NbWCo4 (F-43m, cubic) by DFT (PBEsol) => density of states within about 0.2 eV of the Fermi level 1.683 states/eV per atom, spin polarisation near the Fermi level -6.83 %, largest spin moment on one atom 0.183 μB
Co2NiCu (R3m, rhombohedral) by WC => magnetic moment 0.91 μB per atom